DFT results

PET-OMAD-S (machine-learned potential) run on BaCaZnAg (Amm2) finished: G_H = 9.70 GPa, E_Hill = 25.76 GPa, Poisson's ratio from the Hill-averaged bulk and shear moduli = 0.328, longitudinal sound speed in the polycrystalline material = 2.802 km/s, aggregate shear-wave velocity V_S = 1.417 km/s, θ_D^el = 152.0 K
r²SCAN run on RbBrF2 (P63/mmc), biaxially strained by -2% in the (0001) plane (remark: without LO-TO splitting) finished: highest optical phonon frequency at Γ = 505 cm^-1
SevenNet-0 (machine-learned potential) run on W3Co (Pm-3n) finished: maximum zone-centre phonon frequency ω_max of the modelled cell = 232.7 cm^-1
HSE run on Ba3CaTe4 (P4/mmm) finished: calculated direct gap E_g,dir = 2.246 eV
HSE run on hcp Ru (P63/mmc), +3% uniaxial strain along [0001] (remark: without LO-TO splitting) finished: highest optical phonon frequency at Γ = 223 cm^-1
r²SCAN run on SiO2 (silicon(IV) oxide) (Cc), +1.6% biaxial strain parallel to (010), zero out-of-plane strain finished: average nearest-neighbor distance = 1.609 Å, distance from silicon to the closest atom in its first coordination shell = 1.606 Å, largest Si–ligand distance in the first coordination shell = 1.615 Å
r²SCAN run on MgCrF6 (R-3) finished: E_form = -3.17 eV/atom
GGA-PBEsol run on Ba2MgCdZn2Se6 (C2/m) finished: G_H = 15.08 GPa, E_Hill = 39.11 GPa, Poisson's ratio from the Hill-averaged bulk and shear moduli = 0.296, longitudinal sound speed in the polycrystalline material = 3.040 km/s, aggregate shear-wave velocity V_S = 1.636 km/s
HSE run on Ni5Ag (P4/mmm), at the lattice parameters of Pd5Ag (remark: doubtful: a control may not isolate what it is meant to, or may not be quite as described) finished: net magnetization = 0.82 Bohr magnetons per atom
HSE run on BaAgZn2 (R-3m) finished: volume per atom = 26.6 A^3/atom
r²SCAN run on ScZrRuCu (P4mm) finished: electronic density of states near the Fermi level (within about 0.2 eV) = 0.689 states/eV per atom, polarization-averaged intraband plasma energy = 4.827 eV, intraband plasma energy for polarisation parallel to the basal plane = 4.615 eV, c-axis Drude plasma frequency = 5.223 eV, product of resistivity and electron mean free path, averaged over directions = 10.36 10⁻¹⁶ Ω m², basal-plane ρλ = 11.10 10⁻¹⁶ Ω m²
r²SCAN run on MgCdO2 (Pmmn) finished: bulk elastic modulus = 156 GPa
DFT-LDA run on Sn3STe5 (R3) (remark: doubtful: it includes the strain energy of another functional's geometry) finished: E_form = -0.12 eV/atom
HSE run on NaMoAl2F6 (Fm-3m) finished: net magnetization = 0.30 Bohr magnetons per atom
HSE run on FePtNi (I4mm) (remark: doubtful: it relaxed to a cell whose proportions differ from the given one's by over 8%) finished: bulk elastic modulus = 194 GPa
rMS-RPBEl run on SrPtZn2Si (I4mm) finished: calculated band-gap energy = 0.00 eV